Formula  System  Method  Remark  Result
amorphous HfO2 with 6.7 F per nm²  reaction F* + Hf(NEtMe)4 → NEtMe* + HfF(NEtMe)3 (Hf(NEtMe)4 = tetrakis(ethylmethylamido)hafnium), 1.19 nm² cell  r²SCAN+rVV10  crowded by its periodic images; one patch of a glass that a learned potential made; the slab has a lower form  d$_{TS}$(Hf–F) of the bond formed in the reaction 2.12 Å; d$_{TS}$(N–Hf) of the bond formed in the reaction 2.17 Å; d$_{TS}$(Hf–N) of the bond cleaved in the reaction 2.89 Å; d$_{TS}$(F–Hf) of the bond cleaved in the reaction 2.13 Å; lower bound on the imaginary frequency of the transition state 53 cm⁻¹; zero-point energy correction to the transition-state energy relative to the separated reactants 0.20 eV
TiN(111), with a full layer of F in the places of the next N  reaction F* + HfCp(NMe2)3 → NMe2* + Hf(C5H5)F(NMe2)2 (HfCp(NMe2)3 = (cyclopentadienyl)tris(dimethylamido)hafnium), 0.93 nm² cell  r²SCAN+rVV10  a structure isn't fully relaxed; crowded by its periodic images  d$_{TS}$(Hf–F) of the bond formed in the reaction 2.24 Å; d$_{TS}$(N–Ti) of the bond formed in the reaction 2.17 Å; d$_{TS}$(Hf–N) of the bond cleaved in the reaction 3.09 Å; F-Ti interatomic distance at the TS geometry (min. of 3 bonds broken in the reaction) 2.16 Å; longest of the 3 scissile F–Ti bond lengths in the TS geometry 3.13 Å; lower bound on the imaginary frequency of the transition state 75 cm⁻¹